| formula | space group | case | method | remark | result |
|---|---|---|---|---|---|
| monoclinic hafnium(IV) oxide | - | Sn on the Hf site neighboring Li at an interstitial site, charge +1, atom: Sn with 7 O at 2.05 to 2.53 Å and 1 Li at 2.41 Å, part of the defect | r²SCAN ΔSCF | such values missed their lab check, which had only other elements | Sn 3d core-level binding energy shift relative to substitutional Sn on the Hf site in charge state 0 0.24 eV; initial-state term of ΔE_B(Sn 3d) (reference: Sn on the Hf site, defect charge 0) 0.25 eV; final-state screening term in ΔE_B(Sn 3d) relative to Sn_Hf(q = 0) -0.01 eV |
| amorphous indium gallium zinc oxide with an atomic ratio of In:Ga:Zn = 2:1:2 | - | O atom (bonded to 1 In, 1 Ga and 2 Zn at 1.87 to 2.22 Å), quenched structure 7, no defects | r2SCAN meta-GGA | such values missed their lab check; a learned potential made the glass | oxygen-17 quadrupolar coupling C_Q -4.03 MHz; EFG asymmetry parameter η 0.31 |
| AlAs8Ga7 | #216 | Ag at an interstitial site, chemically ordered alloy | HSE06 hybrid DFT | a lower state may be missing; this method missed its lab check | upper limit of the stable charge-state range 1 e; lower end of the stable charge-state range 0.00 e |
| gaseous GeCl3(hfac) | - | name: trichloro(hexafluoroacetylacetonato)germane | binary-encounter-Bethe (BEB) theory on Hartree-Fock orbitals with an ωB97M-V threshold | not checked against measurements | total EI cross section (100 eV) 24.9 Å²; total EI cross section (200 eV) 21.6 Å²; total EI cross section (500 eV) 13.6 Å²; total EI cross section (1000 eV) 8.51 Å² |
| amorphous Ga-Zn oxide (Ga:Zn = 1:5) | - | O atom (bonded to 1 Ga and 3 Zn; 3.13 Å from the defect) at an O vacancy (charge 0; the missing O was bonded to 1 Ga and 2 Zn; nearest metals Ga at 1.5 Å, Zn at 1.5 Å, Zn at 2.2 Å, Zn at 3.2 Å and Zn at 3.6 Å) | r2SCAN meta-GGA | such values missed their lab check; a learned potential made the glass | oxygen-17 quadrupolar coupling C_Q 1.61 MHz; EFG asymmetry parameter η 0.75 |
| amorphous In-Zn oxide (In:Zn = 1:2) | - | Zn atom (bonded to 5 O; 3.86 Å from the defect) at interstitial H (charge -1; as H on metal; nearest metals Zn at 1.6 Å, In at 1.9 Å, Zn at 2.1 Å, Zn at 2.6 Å and Zn at 3.2 Å) | HSE06 on r²SCAN geometries | such values missed their lab check; a learned potential made the glass; usually not the lowest form at this charge | ⁶⁷Zn quadrupole coupling C_Q (eQV_zz/h) -30.4 MHz |
| amorphous oxide of Ga and Zn in the atomic ratio 1:1 | - | Zn atom (bonded to 4 O; 3.06 Å from the defect) at interstitial H (charge +1; as a hydroxyl; nearest metals Ga at 2.4 Å, Zn at 2.4 Å, Ga at 3.0 Å, Zn at 3.1 Å and Zn at 3.5 Å) | r2SCAN meta-GGA | such values missed their lab check; a learned potential made the glass | ⁶⁷Zn quadrupole coupling C_Q (eQV_zz/h) 37.5 MHz; EFG asymmetry parameter η 0.42 |
| substitutional Sc at the Co site 4.3 Å below the Co/Si-terminated CoSi(100) surface | - | - | rev-vdW-DF2 | this method missed its lab check on pure metals; the clean slab may be magnetic | E_sub (Sc from Sc(s), Co to FM Co(s)) 2.01 eV |